Simulation summary

formula  case  theory  remark  result
β-trisilicon tetranitride  P-for-Si substitution (P<sub>Si</sub>), charge 0, spin 1/2, about C1 symmetry, nucleus: N with 1 P at 1.68 Å and 2 Si at 1.74 to 1.76 Å, 1.68 Å from the atom with the most spin  HSE  this charge is never the stable one  isotropic hyperfine parameter A<sub>iso</sub> of ¹⁴N 52.4 MHz; nitrogen-14 anisotropic hyperfine parameter (A∥ − a)/2 2.23 MHz; ¹⁴N nuclear quadrupole coupling constant -2.85 MHz; asymmetry parameter η 0.57; local spin population from Voronoi analysis 0.076 electrons; spin-up minus spin-down s occupation in the atom's PAW sphere 0.016 electrons
a free-standing (-111) film of 5 cation layers cut from monoclinic (P21/c) ZrO2  with 1 × (O added as a peroxide) on each face per 44 Å² cell  r²SCAN+rVV10  not checked against measurements  mean bond length of peroxide O bound to 2 cations (at the surface) 2.25 Å; mean Bader charge of peroxide O bound to 2 cations (at the surface) -0.62 e; mean bond length of peroxide O bound to 3 cations (at the surface) 2.25 Å; mean Bader charge of peroxide O bound to 3 cations (at the surface) -0.79 e